- pristine (111) facet of Cu, ordered monolayer of the thiol C11H24OS (R-SH → RS* + ½ H2, R = 11-hydroxyundecyl), 1-molecule cell, 3.64 molecules/nm²: r2SCAN+rVV10 on rev-vdW-DF2 geometries (remark: not checked against measurements; without the metal adatoms that real thiolates bind) energy change per molecule on reaction of the gas with the uncoated surface (negative if energy is released) -2.40 eV